DFT results

| compound | space group | system | theory | remark | result | expt. |
|---|---|---|---|---|---|---|
| Na2Pd3O4 | Immm | neutral Na vacancy, 36-atom cell | DFT-HSE06 | doubtful | calculated widest band gap in the vicinity of the Fermi level 1.885 eV; net spin magnetisation per cell 0.000 Bohr magnetons; maximum site-projected spin moment 0.000 Bohr magnetons | - |
| CoPtNiAl (11-20) surface | No. 160 | 4.0 Å film | DFT-HSE06 | - | density of states N(E) averaged over approximately E_F ± 0.2 eV 0.238 states/eV per atom; DOS spin polarization near E_F 38.93 %; maximum site-projected spin moment 2.134 Bohr magnetons | - |
| AuAg | No. 187 | - | PET-MAD-S 1.6 (machine-learned potential) | - | E_f -0.03 eV atom⁻¹ | Ag0.5Au0.5 (alloy, Fm-3m): formation enthalpy = -0.95 kcal/mol (solid solution) |
| V8Cr3W | No. 12 | - | DFT-r2SCAN | - | V/N 13.0 A^3/atom | - |